At the r2SCAN+rVV10 level, Yb2Te5O13 (space group P-1, triclinic) shows a hole mass along an axis tilted 10° from [101] of 2.1 m_0, a mh* (18° from b) of 5.2 m_0 and a hole effective mass at 24 degrees from the direction perpendicular to the bc plane of 8.6 m_0. According to r2SCAN, Y3PtAl3Si2 (space group P-62m, hexagonal) has a reflectance at a wavelength of 450 nm of 50 %, a reflectance at a wavelength of 550 nm of 51 %, a reflectance at a wavelength of 633 nm of 50 % and a reflectance at a wavelength of 650 nm of 51 %.